r2SCAN meta-GGA gives O2 Ti1 (space group I4<sub>1</sub>/amd, tetragonal) (anatase structure, in tension along [110], other stresses relaxed) (remark: not checked against measurements; in r2SCAN an instability sets in before the peak) an engineering tensile strain at the peak stress of 42.5 %.
RPBE predicts that Ba1 O3 Ti1 (space group P4mm, tetragonal) (tetragonal perovskite structure, in tension along [101], other stresses relaxed) (remark: not checked against measurements; in r2SCAN the structure is unstable, or nearly so, even before it's strained; the structure may change to another form before the highest stress; the functionals may not fail in the same way; earlier instabilities weren't tested; the crystal gives way abruptly) has an engineering tensile strain at the peak stress of 5.3 %.
DFT (PBEsol) gives In1 N1 (space group P6<sub>3</sub>mc, hexagonal) (wurtzite structure, in tension along [2-1-10], other stresses relaxed) (remark: not checked against measurements) an engineering tensile strain at the peak stress of 18.9 %.
RPBE predicts that GeTe (space group R3m) (polar rhombohedral structure, in tension along [2-1-13], other stresses relaxed) (remark: not checked against measurements; the functionals may not fail in the same way) has an engineering tensile strain at the peak stress of 8.7 %.
r2SCAN meta-GGA predicts that Te1 Zn1 (space group F-43m, cubic) (in tension along [100], other stresses relaxed) (remark: not checked against measurements; in r2SCAN an instability sets in before the peak) has an engineering tensile strain at the peak stress of 42.5 %.